Within PBE+D3(BJ), the V_O^× defect in O1-nickel(IV) oxide [P-3m1, no. 164] (27-atom supercell) is found to have a mean outward shift of the defect site's first shell of neighbours of -0.010 Å and a largest shift of a host atom of 0.041 Å. A neutral Zr vacancy in ZrSeTe [P3m1] (27-atom cell, from the pure elements) was studied in rev-vdW-DF2 (remark: doubtful: it includes the strain energy of another functional's geometry), where its formation energy equals 4.8 eV. Y3ScCu4 [Im-3m, no. 229] was studied in PET-MAD-S 1.6 (machine-learned potential), where its bulk modulus equals 73 GPa. Within r²SCAN, PtHg2GaPb2 [R-3m, no. 166] is found to have a calculated band gap of 0.0 eV. Within PET-OMat-S (machine-learned potential), vanadium replacing rhenium in MgTaReZn [F-43m, no. 216] (site fraction 1/8) is found to have a substitution energy of 1.0 eV. Within PBE, the (100) surface of KMgAs [P4/nmm] (11.4 Å film) is found to have a calculated smallest direct gap of 0.873 eV. MnCoFe4O8 [F-43m] was studied in SevenNet-0 (machine-learned potential), where its transverse speed of sound in a polycrystal equals 2.890 km/s and its elastic Debye temperature equals 427.6 K. The In_Pb defect in L12 NaPb3 (In doping level: 4.17%) was studied in PBEsol, where its density of states within about 0.4 eV of the Fermi level equals 0.423 states/eV per atom.